With vdW-DF-cx, we obtain for Sn2BiSbSe5 [R3m] a theoretical bandgap energy of 0.0 eV.
With DFT-HSE06, we obtain for Ca4S3Se [P4/mmm] (at 0.5 GPa) an atomic volume of 24 Å³/atom.